RhPd4Ni4 [I4/mmm] | PBEsol | volume per atom: 12.8 Å³ per atom